First-principles data

1. beta-gallium oxide, Mg atom occupying a Ga lattice site complexed with a Mg atom occupying a Ga lattice site, charge 0, spin 1, on the Ga site with 4 O at a mean 1.84 Å and the Ga site with 6 O at a mean 2.00 Å, about C1 symmetry, nucleus: O with 1 Ga at 1.88 Å and 2 Mg at 1.97 to 2.08 Å, with the most spin: HSE principal component of A(¹⁷O) with the smallest absolute value 31.7 MHz, ¹⁷O HFC principal value Aii (second largest in magnitude) 32.9 MHz, oxygen-17 hyperfine interaction tensor eigenvalue farthest from zero -149 MHz, A_iso^core(¹⁷O) 51.3 MHz
2. (2×1)-reconstructed Si(100) surface with one NH2/H pair on every dimer and all NH2 on the same side of the row, etch step (*Si)2(*SiH)Si(NH2) + HF(g) + HF(g) → (*Si)2(*SiH)SiF + HF(g) + NH3(g) (HF replacing NH2, with a second HF as the proton's relay), 1.18 nm² surface cell: HSE06-D3(BJ)//r²SCAN+rVV10 with a CCSD(T) cluster correction (remark: r2SCAN+rVV10 missed its lab check on barriers; a higher saddle may lie on the way; the saddle covers only a later part of the step) Ea (from the adsorbed state) 0.38 eV, ΔETS vs. isolated reactants -1.05 eV, maximum energy increase from any state to any later state along the reaction path, counting desorption 0.65 eV